First-principles data

| crystal | symmetry | method | conduction-band effective mass [m₀] |
|---|---|---|---|
| ordered Hg₀.₂Zn₀.₈S | I-4m2 | LDA | 0.13 |